* Sn2TiS6 (space group C2/m): LDA (remark: doubtful: it includes the strain energy of another functional's geometry) energy of formation -0.74 eV/atom
* Si₂Te₃S (space group Cm): r2SCAN+D3(BJ) energy of formation -0.22 eV/atom
* Cu3Ga2 (space group C2/m): WC (remark: doubtful: it includes the strain energy of another functional's geometry) energy of formation -0.07 eV/atom
* GaHf₂B₆ (space group P6/mmm): LDA+SOC energy of formation -0.49 eV/atom
* Sn₂SSe₃ (space group P3̄m1): rVV10 energy of formation -0.35 eV/atom
* Ni₃Mo (space group Pm3̄n): r²SCAN energy of formation 0.00 eV/atom
* MgCa₃PAsI₂ (space group Pm): PBEsol energy of formation -1.35 eV/atom
* Sr2HfS4 (space group I4/mmm): optPBE-vdW energy of formation -2.03 eV/atom
* KSbTe₂ (space group P4mm): r²SCAN energy of formation -0.50 eV/atom
* MgMoO4 (space group P21/c): PBEsol energy of formation -2.29 eV/atom; vs experiment: MgMoO4 (monoclinic, C2/m): formation enthalpy = -1400.4 kJ/mol (298 K)
* GeSSe (space group I212121): rSCAN energy of formation -0.35 eV/atom
* BeMgSrN₂ (space group I4mm): HSE06 energy of formation -0.59 eV/atom
* HfRu2Sb (space group P4/mmm): r²SCAN energy of formation -0.48 eV/atom
* AlW₄MgC₂ (space group P6̄m2): HSE06 energy of formation 0.11 eV/atom
* B11 AuTi: LDA (remark: doubtful: it includes the strain energy of another functional's geometry) energy of formation -0.50 eV/atom
* Cs₃TeO₄Cl (space group P4̄3m): HSE06 energy of formation -1.54 eV/atom
* Mo₅Nb₂Ta (space group I4/mmm): LDA energy of formation -0.13 eV/atom
* Au₂Cs₃Br (space group Immm): r2SCAN+D3(BJ) (remark: doubtful: it includes the strain energy of another functional's geometry) energy of formation -0.89 eV/atom
* Lu₂C (space group P3̄m1): r2SCAN+D3(BJ)-ATM energy of formation -0.50 eV/atom
* SnZr₄C₂As (space group P6̄m2): LDA energy of formation -1.00 eV/atom
* Pd₂ScZn₂ (space group C2/m): PET-MAD-S 1.6 (machine-learned potential) energy of formation -0.65 eV/atom
* tungsten diboride (space group Pmmn): PET-OMAD-S (machine-learned potential) energy of formation -0.37 eV/atom
* KCsSe (space group F4̄3m): mBEEF energy of formation -1.21 eV/atom
* Al₅Zn₃ (space group Cmmm): PET-OMAD-S (machine-learned potential) energy of formation 0.03 eV/atom
* Ga₂Li₂ScCa (space group P3̄m1): HSE06 energy of formation -0.36 eV/atom
* SrScInO4 (space group Cmc21): PBEsol energy of formation -2.70 eV/atom
* AlY₂ScN₄ (space group P2/m): PBEsol energy of formation -1.63 eV/atom
* ZrPtZn (space group P-62m): HSE06 energy of formation -0.94 eV/atom
* LiF₃ (space group R3̄m): HSE06 energy of formation -1.15 eV/atom
* Zr₂Se (space group P6₃/mmc): RPA@r2SCAN energy of formation -1.02 eV/atom
* wolframite-type indium niobate: r²SCAN energy of formation -2.56 eV/atom
* Zn₂CaSiGe (space group Cmcm): r2SCAN+SOC energy of formation -0.35 eV/atom